Calculations on an O atom (bonded to 1 Ga and 2 Zn; 2.74 Å from the defect) at an O vacancy (charge +2; the missing O was bonded to 1 Ga and 2 Zn; nearest metals Zn at 2.4 Å, Ga at 2.4 Å, Zn at 3.0 Å, Zn at 3.2 Å and Zn at 3.5 Å) in amorphous Ga-Zn oxide (Ga:Zn = 1:2) with LAK on r²SCAN geometries (remark: such values missed their lab check; a learned potential made the glass) yield a nuclear quadrupole coupling constant C_Q of ¹⁷O of 5.22 MHz. Calculations on Ag-doped Ir Σ5 (310)[001] symmetric tilt grain boundary (fcc) (A = 0.94 nm² per solute) with r2SCAN (remark: not checked against measurements) yield a ΔE_seg,FS from substitutional bulk Ir, minimum-energy site on either fracture surface, negative if bound of -2.29 eV. With r²SCAN+rVV10, we obtain for the reaction Si-CH3 + H2S → Si-SH + CH4 of one molecule with one Si-CH3 bond in carbon-doped oxide (SiCOH) with one CH3 for every three Si (amorphous Si30C10O55H30 model) (representative scissile bond of 1.84 Å, attacked Si center bearing 3 O and 1 C, departing C bearing 3 H and 1 Si, angled 107°, 113° and 114° from that bond) (remark: this method missed its lab check on reaction energies; the glass is a bond-switching model) a net reaction energy (zero at infinitely separated molecule and glass, byproduct evolved as free gas, exothermic negative) of -0.61 eV. With r²SCAN+rVV10, we obtain for the band of the bend of NH bonded to two Si (one mode per cell) at the reacting site after the step N-HfCl(NH2)2* + NH3 → N-Hf(NH2)3* + HCl (earlier: HfCl4 binds at N-H and loses Cl as HCl, then NH3 replaces the grafted group's Cl with NH2, releasing HCl (twice)) on β-Si3N4(0001) surface terminated with 6.0 NH2 and 6.0 NH per nm² (1.5 nm² supercell) (remark: not checked against measurements; the product may have lower forms) an IR intensity per cell with the field normal to the surface of 1.6 km/mol. Calculations on an O vacancy holding one H (charge -1; with two electrons trapped on metals) in amorphous 2:1:3 indium-gallium-zinc oxide with r2SCAN (remark: not checked against measurements; a learned potential made the glass; with the core hole its sign may differ; most sites may ionize in a larger cell; some sites aren't minima in HSE06; some sites include a lasting rearrangement of the glass; most sites are probably less stable than at charge +1) yield a 1σ scatter of initial-state O 1s core-level binding-energy shifts over 25 sites, each averaged over the O within 4 Å of the defect, with respect to the same atoms in the defect-free structure of 0.07 eV. With rev-vdW-DF2, we obtain for the band of the C-H stretch of CH3 bonded to N (the 4th highest in wavenumber of 4 such; one mode per cell) at the reacting site after the step Hf(NMe2)4 → Hf(NMe2)3* + NMe2* on Ru(0001) covered by a quarter monolayer of hcp-hollow O in a (2×2) structure (1.0 nm² supercell) (remark: such values missed their lab check in r2SCAN+rVV10; the product may have lower forms) a harmonic wavenumber of 2634 1/cm. Calculations on the reaction W((CH3)3CN)2(N(CH3)2)2* → W((CH3)3CN)2(N(CH3)2)* + N(CH3)2* on Si-terminated tetragonal WSi2(112) with rev-vdW-DF2 (remark: the saddle has no imaginary mode on a rigid slab; the surface itself rearranges; the barrier may be too low, as DFT didn't follow the whole path) yield a length of the breaking W-N bond in the transition state of 3.56 Å and a net Bader charge on the adsorbate in the activated complex of -1.05 e. Calculations on RuSi (Pm-3m) (compression ∥ [100], all other σij = 0) with r2SCAN (remark: past the first instability in r2SCAN) yield a smallest eigenvalue ρv² of the acoustic tensor under 12% compressive strain of 57.0 GPa and a smallest eigenvalue ρv² of the acoustic tensor under 14% compressive strain of -59.3 GPa.